Calculated properties

Al-Nb co-doped m-Hf0.5Zr0.5O2 (P21/c), 12.5 cat% Al and 12.5 cat% Nb, unstressed, disorder represented by a single Hf12Zr12Al4Nb4O64 quasirandom cell / r2SCAN+rVV10 / effective coordination number of niobium: 6.2 / mean bond length of niobium atoms: 2.024 Å / effective coordination number of oxygen: 3.2 / mean bond length of oxygen atoms: 2.084 Å
monoclinic (P21/c) HfO2 with Ba on 3.12% of the cation sites and Nb on 6.25% of the cation sites, stress-free, one quasi-random Hf29Nb2BaO64 cell / r2SCAN+rVV10 / effective coordination number of niobium: 6.6 / mean bond length of niobium atoms: 2.046 Å / effective coordination number of hafnium: 6.7 / mean bond length of hafnium atoms: 2.127 Å / effective coordination number of barium: 6.7 / mean bond length of barium atoms: 2.470 Å
non-polar orthorhombic (Pbcn) Hf0.5Zr0.5O2 with Nb on 6.25% of the cation sites and N on 3.12% of the anion sites, stress-free, one quasi-random Hf15Zr15Nb2O62N2 cell / r2SCAN+rVV10 / effective coordination number of niobium: 5.1 / mean bond length of niobium atoms: 1.985 Å / effective coordination number of hafnium: 5.8 / mean bond length of hafnium atoms: 2.083 Å / effective coordination number of zirconium: 5.8 / mean bond length of zirconium atoms: 2.096 Å
Nb-substituted CaTiO3 perovskite (2 Nb replacing Ti, 1 Ca vacancy, 8-f.u. cell), space group P1, fully optimized lattice, most stable atomic arrangement found / r2SCAN+rVV10 (remark: not checked against measurements) / Nb effective coordination number: 5.8 / maximum Nb displacement from the ideal position: 0.15 Å / avg. bond distance for Ti: 1.947 Å / shortest bond distance involving titanium: 1.826 Å / Ti effective coordination number: 5.8 / maximum Ti displacement from the ideal position: 0.18 Å
ZrO2 in the tetragonal P42/nmc phase with 3.12% calcium and 6.25% niobium substitution on the cation sublattice, unstressed, disorder represented by a single Zr29Nb2CaO64 quasirandom cell / r2SCAN+rVV10 / effective coordination number of niobium: 4.4 / mean bond length of niobium atoms: 1.924 Å / effective coordination number of zirconium: 6.8 / mean bond length of zirconium atoms: 2.157 Å / effective coordination number of calcium: 7.7 / mean bond length of calcium atoms: 2.340 Å
antipolar orthorhombic HfO2 (space group Pbca) in which niobium substitutes for 12.5% of the cations and nitrogen for 6.25% of the anions, unstressed, disorder represented by a single Hf28Nb4O60N4 quasirandom cell / r2SCAN+rVV10 / effective coordination number of niobium: 6.4 / mean bond length of niobium atoms: 2.071 Å / effective coordination number of hafnium: 6.8 / mean bond length of hafnium atoms: 2.134 Å / effective coordination number of oxygen: 3.4 / mean bond length of oxygen atoms: 2.128 Å